- TiO<sub>2</sub> (anatase), (112) epilayer with +2% biaxial strain, sp. gr. C2/c: r2SCAN+rVV10 (remark: not checked against measurements) proportion of the valence band edge derived from oxygen states 0.98, CBM Ti fraction 0.98
- Hf-substituted perovskite CaTiO<sub>3</sub> (7 Hf on Ti sites per 8 formula units), one SQS realization, zero-stress geometry, s.g. P-1: r2SCAN+rVV10 (remark: not checked against measurements) proportion of the valence band edge derived from oxygen states 0.94, proportion of the valence band edge derived from hafnium states 0.05, CBM Ti fraction 0.76, CBM Hf fraction 0.13, CBM O fraction 0.10
- anatase TiO<sub>2</sub> co-doped with 1 Mg and 2 Sb on Ti sites per 8 formula units, minimum-energy configuration among those examined, symmetry P2, at zero applied stress: r2SCAN+rVV10 (remark: not checked against measurements) proportion of the valence band edge derived from oxygen states 0.98, CBM Ti fraction 0.98
- Ba-substituted perovskite SrTiO<sub>3</sub> (1 Ba on Sr sites per 4 formula units), (111) film biaxially strained by +2%, Pm structure: r2SCAN+rVV10 (remark: not checked against measurements; for one orientation of the dopants) proportion of the valence band edge derived from oxygen states 0.99, CBM Ti fraction 0.89, CBM O fraction 0.08
- rutile TiO2 with 3 Hf for Ti in 8 formula units, one quasi-random cell, stress-free, space group Imm2: r2SCAN+rVV10 (remark: not checked against measurements) proportion of the valence band edge derived from oxygen states 0.99, CBM Ti fraction 0.88, CBM Hf fraction 0.07, CBM O fraction 0.05
- rutile TiO<sub>2</sub> with 4 La_Ti and 2 V_O per 8-f.u. cell, lowest arrangement found, stress-free, space group Cc: r2SCAN+rVV10 (remark: not checked against measurements; the rutile cell is probably only metastable; the rutile cell is partly reconstructed) proportion of the valence band edge derived from oxygen states 0.91, proportion of the valence band edge derived from lanthanum states 0.08, CBM Ti fraction 0.83, CBM O fraction 0.10, CBM La fraction 0.07
- (Mg, Ta) co-doped rutile TiO<sub>2</sub> with 1 Mg and 2 Ta on Ti sites in 16 formula units, lowest-energy arrangement identified, zero stress, space group Cm (No. 8): r2SCAN+rVV10 (remark: not checked against measurements; the rutile cell can't hold a distortion that may lower it) proportion of the valence band edge derived from oxygen states 0.98, CBM Ti fraction 0.89, CBM O fraction 0.05, CBM Ta fraction 0.05
- rutile-based superlattice of TiO<sub>2</sub> and SnO<sub>2</sub> layered parallel to the (100) plane, cation planes per layer: 2/2, stress: zero, SG Pc: r2SCAN+rVV10 (remark: not checked against measurements) proportion of the valence band edge derived from oxygen states 0.99, CBM Ti fraction 0.75, CBM O fraction 0.15, CBM Sn fraction 0.10